{"compound": "Si2N2O", "space_group": "No. 36", "system": "substitutional Cr on the Si site, charge -1, spin 3/2, about C1 symmetry, nucleus: Cr with 1 O at 1.84 Å and 3 N at 1.91 to 1.92 Å, part of the defect and with the most spin", "method": "DD-PBE0 on HSE06 geometries", "spin-up minus spin-down electron count in the atom's Voronoi cell [electrons]": 2.778}
{"compound": "Pt(111) (clean surface)", "system": "ordered monolayer of the carboxylic acid C13H10O2 (R-COOH → RCOO* + ½ H2, R = biphenyl-4-yl), surface density 4.28 molecules per nm², 2 in each cell", "method": "BEEF-vdW on rev-vdW-DF2 geometries", "remark": "not checked against measurements", "grafting energy per molecule from the vapour onto the ungrafted surface (favourable when negative) [eV]": -0.38, "work function Φ of the uncoated substrate [eV]": 5.92}
{"compound": "Hf in place of one Ru atom in the top plane of the Al/Ru-terminated RuAl(110) surface", "method": "rev-vdW-DF2", "vertical offset of Hf above the highest atoms of the clean substrate [Å]": 0.01, "off-site relaxation distance of hafnium [Å]": 0.03, "Hf–Ru NN distance [Å]": 2.75, "Hf–Al NN distance [Å]": 2.78, "atoms-in-molecules (AIM) charge of hafnium [e]": 1.10, "largest atomic displacement in the host lattice [Å]": 0.29}
{"compound": "amorphous mixed oxide of indium, gallium and zinc in the atomic proportions 4:1:1", "system": "O atom (bonded to 4 In at 2.23 to 2.31 Å), quenched structure 7, no defects", "method": "r2SCAN", "remark": "such values missed their lab check; a learned potential made the glass", "¹⁷O QCC (C_Q) [MHz]": -1.97, "quadrupolar asymmetry parameter η_Q": 0.59}
{"compound": "ZnGaInO4", "space_group": "No. 10", "system": "W–F defect pair (W_In–F_i), Ga and Zn ordered in rows, charge +1, spin 1/2, on the In site with 6 O at a mean 2.19 Å, about Cs symmetry, nucleus: W with 6 O at 1.74 to 2.08 Å, part of the defect and with the most spin", "method": "PBEsol on HSE06 geometries", "remark": "transition-metal guests' couplings missed their lab check; sensitive to the k-mesh; the orbital term is left out, and may be large; the isotropic part lacks core polarization", "¹⁸³W anisotropic HFCC (A∥ − A_iso)/2 [MHz]": -29.5}
{"compound": "MgF2(110) surface", "system": "ligand transfer F* + HBr → Br* + HF, which hands Br to a top Mg atom (originally bonded to 5 F), surface unit cell of 1.58 nm²", "method": "rev-vdW-DF2//r²SCAN+rVV10", "remark": "not checked against measurements", "adsorption energy of the reactant in the initial state, negative when bound [eV]": -0.72}
{"compound": "amorphous GaZnO_x (Ga/Zn = 5/1)", "system": "O atom (bonded to 2 Ga and 1 Zn; 3.04 Å from the defect) at an O vacancy holding two H (charge +2; as one H on metal and a hydroxyl; the missing O was bonded to 3 Ga; nearest metals Ga at 1.8 Å, Ga at 2.0 Å, Ga at 2.2 Å, Ga at 3.1 Å and Zn at 3.6 Å)", "method": "LAK on r²SCAN geometries", "remark": "such values missed their lab check; a learned potential made the glass", "¹⁷O QCC (C_Q) [MHz]": 5.63}
{"compound": "amorphous mixed oxide of indium, gallium and zinc in the atomic proportions 1:4:1", "system": "Zn atom (bonded to 4 O at 1.94 to 2.06 Å), quenched structure 7, no defects", "method": "r2SCAN", "remark": "such values missed their lab check; a learned potential made the glass", "⁶⁷Zn quadrupolar coupling constant C_Q [MHz]": -22.4, "quadrupolar asymmetry parameter η_Q": 0.48}
{"compound": "β-Ga2O3", "space_group": "No. 12", "system": "Zn–Li defect pair (Zn_Ga–Li_i), charge +2, spin 1, on the Ga site with 4 O at a mean 1.84 Å, about Cs symmetry, nucleus: Zn with 4 O at 1.80 to 2.08 Å, 1 Ga at 2.50 Å and 1 Li at 2.50 Å, part of the defect, 2.99 Å from the atom with the most spin", "method": "HSE06", "⁶⁷Zn quadrupolar coupling constant C_Q [MHz]": -49.3, "electric field gradient asymmetry parameter": 0.26, "spin-up minus spin-down electron count in the atom's Voronoi cell [electrons]": -0.002}
{"compound": "aqueous conversion of [Ta(C6H6NO6)(OH)2(H2O)] (pentagonal bipyramidal, singlet, ligand bound by 1 amine N and 3 carboxyl O) to [Ta(C6H6NO6)(OH)2] (octahedral, singlet, ligand bound by 1 amine N and 3 carboxyl O)", "system": "balanced by liquid water; ligand, in any protonation state: nitrilotriacetate", "method": "ωB97M-V/SMD//B3LYP-D4 with no outer waters", "remark": "not checked against measurements", "standard Gibbs energy change at 25 °C [kJ mol⁻¹]": 13.2}
{"compound": "amorphous SiO2 on amorphous InGaZnO4 (model 2)", "system": "Zn atom (bonded to 4 O at 1.90 to 2.09 Å; 3.2 Å from the defect's centre; 1.8 Å into the amorphous InGaZnO4 from the interface) at an O vacancy with added F (charge +1; 4.0 Å into the amorphous InGaZnO4 from the interface) in a stack", "method": "r²SCAN ΔSCF on HSE06 geometries", "remark": "atoms' shifts narrowly missed their lab check; one small model of the interface; includes a wider rearrangement of the stack; atoms move off their sites", "Zn 2p BE shift vs. the same atom without the defect [eV]": -0.04}
{"compound": "TiCl4(ads) → TiCl3(ads) + Cl(ads) on TiSi2(111) (C54 phase, Si termination, H precoverage 17.6 nm⁻²)", "system": "1.36 nm² surface supercell", "method": "rev-vdW-DF2", "remark": "the layer has a lower arrangement that the search missed; the barrier may be too high, as the path starts above the reactants' lowest state; the surface itself rearranges; the search may have missed a lower arrangement of the layer; may include a further rebuilding of the surface", "Ti-Cl bond length in the transition state (breaking bond) [Å]": 3.16, "transition-state imaginary-mode wavenumber with immobile slab atoms, sign dropped [cm^-1]": 30, "net Bader charge of the adsorbate at the transition state [e]": -0.52, "zero-point energy correction to the forward activation energy [eV]": -0.01}
{"compound": "ZnSe", "system": "interstitial H, net spin moment: 0 μB for charge +1, 1 μB for charge 0", "method": "DD-r²SCAN", "remark": "a lower electronic state was found; one charge is never the lowest (negative U); one vibration describes it poorly; from an extrapolated curve; such barriers missed their lab check, and real ones can be far lower", "electron capture barrier E_b (classical, CCD, initial charge state q = +1) [eV]": 0.25, "ΔE_b for e⁻ capture (Marcus), initial charge state +1 [eV]": 0.32, "Marcus barrier for hole capture in charge state 0 [eV]": 0.00}
{"compound": "reaction Rh(CH3C(O)CHC(CH2)O)(acac)2* → Rh(acac)2* + CH3C(O)CHC(CH2)O* on Rh(111) precovered with 23.5 B per nm²", "system": "1.57 nm² cell, acac: acetylacetonate", "method": "r²SCAN+rVV10//rev-vdW-DF2", "remark": "the same calculation in rev-vdW-DF2 missed its lab check on clean surfaces' barriers; the surface itself rearranges; the layer rearranges into a lower form than its reference; the layer has a lower arrangement that the search missed; the energy of spin polarization is rev-vdW-DF2's; counts from the reactant's rearranged layer; the search may have missed a lower arrangement of the layer; the slab's lower magnetic state isn't used", "forward activation barrier from the adsorbed reactant [eV]": 0.56}
{"compound": "cyclo[C(CH3)(NCH3)N(CH3)SiH]* → cyclo[C(CH3)(NCH3)N(CH3)Si]* + H* on the Ni/Si-terminated NiSi(010) surface (axes b < a < c)", "method": "harmonic transition-state theory on RPBE//rev-vdW-DF2", "remark": "a bond is so stretched that an adsorbate may be little more than its pieces; only an estimate, as no saddle converged", "log₁₀(k_−1/s⁻¹), reverse step, per site with θ = 1 for each reacting adsorbate, T = 300 °C": 8.6}
{"compound": "Si-C bond oxidation of Si(OH)F2-CH2SiH3 (cluster model for SiC or SiCO) by aqueous HO2⁻", "system": "stepwise oxidative pathway, 1 M etchant, 3 added explicit waters", "method": "ωB97M-V/SMD//B3LYP-D4", "remark": "this method missed its lab check; B3LYP-D4 and ωB97M-V disagree, so the saddle may be misplaced; probably too high, as this functional overestimates saddles with a long O-O bond", "gas-phase electronic energy component of the Gibbs free energy of activation at 25 °C [kJ mol⁻¹]": 162.5, "implicit solvation term in ΔG‡ (25 °C) [kJ mol⁻¹]": -20.8, "contribution of the zero-point energy change to the free energy of activation at 25 °C [kJ mol⁻¹]": -15.7, "ΔH‡_thermal (25 °C, excl. ZPE) [kJ mol⁻¹]": 3.2, "entropic contribution (−TΔS‡) to the Gibbs free energy of activation at 25 °C [kJ mol⁻¹]": -7.5}
{"compound": "ZrHfO4", "space_group": "No. 7", "system": "N–Ti defect pair (N_O–Ti_Hf), atomically ordered alloy, global-minimum geometry for each charge state q", "method": "r2SCAN", "remark": "not checked against measurements", "V_rel (q = +1, E_F = VBM) [Å^3]": -0.8, "defect relaxation volume in charge state +1 at E_F = E_CBM [Å^3]": 1.3, "formation energy shift per percent of tensile biaxial (001) strain, q = +1, at E_F = E_V [meV/%]": 54, "dE^f/dε under [100] uniaxial tension, charge state +1, E_F = E_V [meV/%]": 47}
{"compound": "intermediate in the insertion reaction HfCl4 + SiHCl → Hf(SiHCl2)Cl3 in the gas phase", "system": "2S+1 = 1, bonds present: old and new, off-path structure", "method": "ωB97X-D3(BJ)", "entropy minus the summed entropies of the isolated reactants, all at 1 bar and 298 K [J/(mol K)]": -166.7, "length of the extra hafnium-hydrogen bond connecting the two reaction partners [Å]": 2.12, "bond order (Mayer) of the additional Hf···H bonding interaction between the reactants": 0.25, "length of the extra hafnium-chlorine bond connecting the two reaction partners [Å]": 2.62, "bond order (Mayer) of the additional Hf···Cl bonding interaction between the reactants": 0.44, "sum of Hirshfeld atomic charges Σq over the fragment from reactant 1 [e]": -0.09}
{"compound": "SiO2", "system": "recoiling Si atom, α-quartz lattice, CN = 4 (O), N_atoms = 180, T = 0 K, angle of recoil to [10-10] ≈ 3°, to an outward bond vector = 50°, impact parameter b = 1.0 Å for O at 4.0 Å along the recoil direction, E_PKA = 61.6 eV, single run", "method": "r²SCAN molecular dynamics", "remark": "may depend on what counts as a vacant site", "number of oxygen vacancies remaining": 0.00, "number of silicon vacancies remaining": 1}
{"compound": "the transition state of the gas-phase ligand exchange Ti(N(CH3)2)3Cp + AlCl3 → Ti(N(CH3)2)3Cl + AlCpCl2", "system": "singlet path", "method": "ωB97X-D3(BJ)", "Ti···C separation in the bond undergoing cleavage [Å]": 2.50, "Mayer bond order (MBO) of the Ti–C bond being broken": 0.51, "Al···Cl separation in the bond undergoing cleavage [Å]": 2.21, "Mayer bond order (MBO) of the Al–Cl bond being broken": 0.86, "forming Ti–Cl bond length [Å]": 2.99, "Mayer bond order of the developing titanium–chlorine bond": 0.29}
{"compound": "corundum (Al2O3)", "system": "Cl–La defect pair (Cl_O–La_Al), defect charge of +1", "method": "r2SCAN", "remark": "such values missed their lab check, which had only other elements", "ΔE_B(Al 2p) w.r.t. perfect bulk (initial-state approx., 1 atom, 2.5 Å from defect center) [eV]": 0.43, "ΔE_B(Al 2p) w.r.t. perfect bulk (initial-state approx., 1 atom, 2.6 Å from defect center) [eV]": 0.42, "ΔE_B(Al 2p) w.r.t. perfect bulk (initial-state approx., 1 atom, 3.1 Å from defect center) [eV]": 0.49}
{"compound": "gas-phase reaction Ru(dmpd)2 + Si(NH2)4 → Ru(dmpd)(NH2) + Si(NH2)3(CH(C(CH2)(CH3))2)", "system": "second reactant: a molecular model of an amino group; surface modeled: silicon nitride; dmpd: 2,4-dimethylpentadienyl", "method": "ωB97M-V//ωB97X-D3(BJ)", "remark": "not checked against measurements", "ΔH_r(T = 298 K) [kJ mol⁻¹]": 250.5, "free enthalpy of reaction Δ_rG at 100 °C and 1 bar [kJ mol⁻¹]": 222.1, "free enthalpy of reaction Δ_rG at 200 °C and 1 bar [kJ mol⁻¹]": 215.6, "free enthalpy of reaction Δ_rG at 300 °C and 1 bar [kJ mol⁻¹]": 209.4, "free enthalpy of reaction Δ_rG at 400 °C and 1 bar [kJ mol⁻¹]": 203.3}
{"compound": "zincblende SiGe", "system": "substitutional W on the Si site, atomically ordered alloy, global-minimum geometry for each charge state q", "method": "r2SCAN", "remark": "not checked against measurements", "relaxation volume in charge state 0 [Å^3]": 7.2, "slope of the defect formation energy versus biaxial strain in the (001) plane (tensile positive) for charge state 0 [meV/%]": -49, "slope of defect formation energy vs. axial tensile strain, uniaxial stress in the [110] direction, q = 0 [meV/%]": -24}
{"compound": "gaseous SnCl2(NH2)", "system": "name: amidodichlorotin", "method": "G0W0@ωB97X-D3(BJ)//ωB97X-D3(BJ)", "remark": "not checked against measurements", "vertical ionization energy from occupied level 1 (counted from the HOMO, degenerate levels as one) [eV]": 9.1, "vertical ionization energy from occupied level 2 (counted from the HOMO, degenerate levels as one) [eV]": 10.5, "vertical ionization energy from occupied level 3 (counted from the HOMO, degenerate levels as one) [eV]": 11.3, "vertical ionization energy from occupied level 4 (counted from the HOMO, degenerate levels as one) [eV]": 11.7, "vertical ionization energy from occupied level 5 (counted from the HOMO, degenerate levels as one) [eV]": 11.9, "vertical ionization energy from occupied level 6 (counted from the HOMO, degenerate levels as one) [eV]": 12.2}